DFT results

We ran transition-state theory on HSE06-D3(BJ)//r2SCAN+rVV10 on the reaction O-H* + SiMe3(NMe2) → O-SiMe3* + HNMe2 (SiMe3(NMe2) = (dimethylamino)trimethylsilane) on α-cristobalite SiO2(101) with 4.9 Q³ silanols per nm² (cell footprint 1.63 nm², gas pressure set to 10 Pa) (remark: r2SCAN+rVV10 missed its lab check on sticking probabilities) and found that its log10 of the net rate per site in s⁻¹ at 150 °C, ignoring competing reactions is 0.5, its log10 of the net rate per site in s⁻¹ at 250 °C, ignoring competing reactions is -0.1, its log10 of the net rate per site in s⁻¹ at 350 °C, ignoring competing reactions is -0.5 and its log10 of the net rate per site in s⁻¹ at 450 °C, ignoring competing reactions is -0.8.